Q: What does r2SCAN give for Ba<sub>3</sub>WInP<sub>4</sub> (P-1, no. 2)?
A: The total magnetic moment per atom is 0.00 Bohr magnetons per atom.

Q: What does r2SCAN give for AgZn2F6 (P21/c)?
A: The total magnetic moment per atom is 0.00 Bohr magnetons per atom.

Q: What does r2SCAN give for Na4Ni3AuF12 (P21/c)?
A: The total magnetic moment per atom is 0.00 Bohr magnetons per atom.

Q: What does r2SCAN give for Lu<sub>3</sub>O<sub>4</sub> (C2/m, no. 12)?
A: The total magnetic moment per atom is 0.00 Bohr magnetons per atom.

Q: What does r2SCAN give for MnCo2Ga3Ge2 (R-3m) (remark: the magnetic order is undecided)?
A: The total magnetic moment per atom is 0.00 Bohr magnetons per atom.

Task: estimate the r2SCAN+rVV10 result for SbI2Cl (Pnma).
Answer: total magnetic moment per atom 0.00 Bohr magnetons per atom

Task: estimate the r2SCAN result for Ca2LaGaS5 (Cmc21).
Answer: total magnetic moment per atom 0.00 Bohr magnetons per atom

Q: What does HSE06 give for ordered Hf<sub>4.5</sub>Zr<sub>2.5</sub>GeO<sub>16</sub> (P-42m, no. 111)?
A: The total magnetic moment per atom is 0.00 Bohr magnetons per atom.